Simulation summary

We ran r2SCAN on Li2ZnSiS4 (Pc) and found that its bulk elastic modulus is 47 GPa.